BaTe2O6 [P312]; r2SCAN+rVV10 with independent particles and HSE06's gap; electronic permittivity by independent particles 4.18; Abbe number 16.4; spread of the onset of absorption between polarisations 0.09 eV; absorption coefficient at 589 nm 0.00 per μm
Cu2ZnI2Cl4 [P2]; r2SCAN+rVV10 with independent particles and HSE06's gap; electronic permittivity by independent particles 19.61; spread of the onset of absorption between polarisations 2.46 eV; limiting solar efficiency of a film 500 nm thick 16.7 %